When In4AlAs5 in I-4 is calculated with BEEF-vdW (remark: doubtful: it includes the strain energy of another functional's geometry), the formation enthalpy is -0.26 eV per atom.
When hexagonal GaAuCr4C2 in P-6m2, no. 187 is calculated with GGA-PBEsol, the formation enthalpy is -0.12 eV per atom.
When LaYP2 in R-3m is calculated with DFT-LDA (remark: doubtful: it includes the strain energy of another functional's geometry), the formation enthalpy is -1.60 eV per atom.
When Rb2BaSn2Se4 in C2/m is calculated with GGA-PBEsol, the formation enthalpy is -1.05 eV per atom.
When YPtNi in P-62m is calculated with TM (remark: doubtful: it includes the strain energy of another functional's geometry), the formation enthalpy is -0.71 eV per atom.
We ran rev-vdW-DF2 on tetragonal SnInRh2 in I4/mmm, no. 139 (remark: doubtful: it includes the strain energy of another functional's geometry) and found that its formation enthalpy is -0.37 eV per atom.
We ran MACE-MPA-0 (machine-learned potential) on tetragonal In2SbBi in I-42d, no. 122 and found that its formation enthalpy is -0.05 eV per atom.
We ran PET-MAD-S 1.6 (machine-learned potential) on rhombohedral ordered Sn0.25Ge0.75 in R3m, no. 160 and found that its formation enthalpy is 0.05 eV per atom.